Calculated properties

At the r²SCAN level, Li3Cu2Al5S10 (I-42d, #122) shows a hole polaron level above the VBM of 0.27 eV and a self-trapping energy E_ST of a hole of 0.10 eV. At the r²SCAN level, CaBi2O6 (P-31m, #162) shows a hole polaron level above the VBM of 1.46 eV and a self-trapping energy E_ST of a hole of 0.51 eV. At the r2SCAN+rVV10 level, CdCON2H4Cl2 (P-1, #2) shows a hole polaron level above the VBM of 2.12 eV and a self-trapping energy E_ST of a hole of 0.79 eV. At the r2SCAN+rVV10 level, S4O11 (P21, #4) shows a hole polaron level above the VBM of 2.97 eV and a self-trapping energy E_ST of a hole of 1.15 eV. According to r²SCAN, KLiCuPO4 (P1, #1) has a hole polaron level above the VBM of 2.87 eV and a self-trapping energy E_ST of a hole of 1.53 eV. At the r²SCAN level, Ba3In4O9 (R32, #155) shows a hole polaron level above the VBM of 1.48 eV and a self-trapping energy E_ST of a hole of 0.64 eV. According to r²SCAN, TiV2O7 (Pa-3) has a hole polaron level above the VBM of 1.22 eV and a self-trapping energy E_ST of a hole of 0.46 eV. At the r²SCAN level, Y2(CN2)3 (yttrium carbodiimide) (R-3c, #167) shows a hole polaron level above the VBM of 1.30 eV and a self-trapping energy E_ST of a hole of 0.52 eV. At the r²SCAN level, Rb4Nb4SbO6(B2O5)3(BO3) (P1, #1) shows a hole polaron level above the VBM of 2.54 eV and a self-trapping energy E_ST of a hole of 1.11 eV. According to r²SCAN, Rb4Hf2B7N7F12 (P1) has a hole polaron level above the VBM of 2.82 eV and a self-trapping energy E_ST of a hole of 0.25 eV. At the r²SCAN level, YScO3 (P63cm) shows a hole polaron level above the VBM of 1.51 eV and a self-trapping energy E_ST of a hole of 0.39 eV. According to r²SCAN, Cs2InAlF6 (Fm-3m, #225) has a hole polaron level above the VBM of 3.91 eV and a self-trapping energy E_ST of a hole of 1.88 eV.